Computed values

| crystal | symmetry | system | theory | remark | result |
|---|---|---|---|---|---|
| CoCp2 adsorbed on α-cristobalite SiO2(101) with 4.9 Si-CH3 per nm² | - | undissociated, 0.61 molecules/nm² | ωB97M-V//r2SCAN+rVV10 | not checked against measurements | adsorption energy (negative if bound) -0.62 eV |
| an isolated pair of neutral N and Al atoms | - | lowest electronic state found, relative to the separate atoms | scalar-relativistic CCSD(T) | not checked against measurements | two-body interaction energy at 1.3 Å separation 2.588 eV; two-body interaction energy at 1.4 Å separation 0.212 eV; two-body interaction energy at 1.5 Å separation -0.994 eV |
| V_O with added H near the a-SiO2/a-InGaZnO4 interface (model 2) | - | z = 0.5 Å into amorphous InGaZnO4, with z = 0 at interface 2 | r2SCAN | one site in one model; the defect moves or rebonds away from this site; a lower structure may be missing; the passivant doesn't stay bonded at the defect; includes a wider rearrangement of the stack; not checked against measurements | E_bind (> 0 if bound) relative to interstitial H 5.0 Å into amorphous SiO2, E_F at VBM (a-InGaZnO4) -0.11 eV |
| gaseous TiH2Cl2⁺ | - | doublet, rearranged, cation of: dichlorodihydridotitanium | ωB97X-D3(BJ) | - | zero-point energy 0.501 eV; lowest harmonic vibrational frequency 88 cm^-1; harmonic wavenumber of the highest-frequency mode 4106 cm^-1 |
| β-silicon nitride | - | As_Si defect, charge 0, spin 1/2, about Cs symmetry, nucleus: Si with 4 N at 1.72 to 1.74 Å, 5.87 Å from the atom with the most spin, mean of 2 alike | HSE06 | this charge is never the stable one; the isotropic part lacks core polarization | ²⁹Si isotropic hyperfine coupling constant -10.4 MHz; ²⁹Si dipolar hyperfine coupling T (A∥ = a_iso + 2T) -0.66 MHz |
| gas-phase reaction Zn(C2H5)2 + N2H4 → Zn(NH2NH)(C2H5) + C2H6 | - | - | PW6B95-D3(BJ)//ωB97X-D3(BJ) | - | ΔH_rxn at 298 K -46.0 kJ/mol |
| free-standing θ-Al2O3(001) slab (C2/m) with 6 cation layers | - | hkl for a 11.8 × 2.9 × 5.6 Å cell, 2×1 in-plane cell, +2 NH3 per face per 34 Å² | r2SCAN on r2SCAN+rVV10 geometries | not checked against measurements | surface energy (mean of both faces, relative to the crystal and free NH3 at 0 K) 0.53 J m⁻²; relative energy (bulk R-3c corundum plus free NH3 at 0 K taken as zero) 148.0 meV per cation; energy of the crystal that it was cut from relative to the bulk α (corundum, R-3c) phase 54.6 meV per cation; [E(slab + n NH3) − E(bare slab) − n E(NH3)]/n -2.111 eV |
| tetragonal germanium oxide | - | Ga_Ge defect, most stable configuration of each charge state | DD-r2SCAN | not checked against measurements | trap level E_t − E_v (-/0) 0.87 eV; pressure derivative of the (0/-1) level position above the valence-band maximum -6 meV/GPa; pressure coefficient of E_C − ε(0/-1) 58 meV/GPa |
| Nb6Zn7 | R-3m, rhombohedral | at the r2SCAN equilibrium geometry | LAK | - | product of bulk resistivity and electron mean free path for current along a, with constant mean free path 38.7 ×10⁻¹⁶ Ω m²; ρ₀λ product along c (constant mean free path approximation) 24.3 ×10⁻¹⁶ Ω m²; constant-mean-free-path ρλ (harmonic mean over the three principal axes) 32.3 ×10⁻¹⁶ Ω m² |
| reaction NH3 + Si(NH2)3(NHSiH3) → SiH3(NH2) + Si(NH2)4 in aqueous solution | - | 1 mol dm⁻³ in pure water, undissociated forms, no explicit solvent | ωB97M-V/C-PCM//B3LYP-D4 | checked against only a few measurements | Gibbs free energy change for the reaction at 25 °C 11.4 kJ/mol |
| homogeneous gas reaction IrH(CO)4 + CH3 → Ir(CO)4 + CH4 (abstraction route) | - | - | transition-state theory with Eckart tunneling on r2SCAN-D4//ωB97X-D3(BJ) | not checked against measurements; strong spin-orbit coupling is left out | log10(k_∞/cm³ molecule⁻¹ s⁻¹) at 100 °C -12.3; log10(k_∞/cm³ molecule⁻¹ s⁻¹) at 200 °C -12.3; log10(k_∞/cm³ molecule⁻¹ s⁻¹) at 300 °C -12.4; log10(k_∞/cm³ molecule⁻¹ s⁻¹) at 400 °C -12.4 |
| non-crystalline In–Ga–Zn oxide with [In]:[Ga]:[Zn] = 1:2:1 | - | O atom (bonded to 2 In and 1 Ga; 2.96 Å from the defect) at interstitial H (charge -1; as a hydroxyl; nearest metals In at 2.5 Å, In at 2.6 Å, In at 2.6 Å, Ga at 2.9 Å and In at 3.0 Å) | r2SCAN | not checked against measurements; a learned potential made the glass; it may ionize in a larger cell; metals trap two of the electrons, and in HSE06 such forms are almost never as stable as charge +1; includes a lasting rearrangement of the glass; without the cell's charged background, about 0.2 eV higher per unit of positive charge; with the core hole its sign may differ | initial-state O 1s core-level shift (CLS) from the mean O binding energy in the defect-free film -0.56 eV; initial-state oxygen 1s core-electron binding energy minus that of the same atom without the defect -0.19 eV |
| non-crystalline In–Ga–Zn oxide with [In]:[Ga]:[Zn] = 2:1:2 | - | Zn atom (bonded to 4 O; 3.47 Å from the defect) at an O vacancy holding two H (charge 0; as two H on metals; the missing O was bonded to 2 In and 2 Zn; nearest metals In at 2.2 Å, In at 2.2 Å, Zn at 2.6 Å, Zn at 3.1 Å and In at 3.7 Å) | LAK on r2SCAN geometries | such values missed their lab check; a learned potential made the glass | ⁶⁷Zn quadrupolar coupling constant C_Q -23.3 MHz |
| CH2CC* dissociation to CHCC* + H* on the IrAl(110) surface exposing both Al and Ir | - | - | harmonic transition-state theory on r2SCAN+rVV10//rev-vdW-DF2 | the same calculation in rev-vdW-DF2 missed its lab check on barriers | log10 k_f(200 °C) in s⁻¹ 0.8; log10 k_f(300 °C) in s⁻¹ 3.0; log10 k_f(400 °C) in s⁻¹ 4.5; log10 of the reverse rate constant in s⁻¹ at 300 °C, per site at unit coverages 7.0 |
| F-transfer step from adsorbed CF3C(O)O to the Cu(111) surface, CF3C(O)O* → CF2C(O)O* + F* | - | - | optB88-vdW//rev-vdW-DF2 | not checked against measurements | ΔE_rxn (species adsorbed separately) 0.74 eV |
| an isolated pair of neutral Si and Br atoms | - | lowest electronic state found, spin-unrestricted | scalar-relativistic r2SCAN | - | net number of unpaired electrons at 1.8 Å 1; net number of unpaired electrons at 2 Å 1 |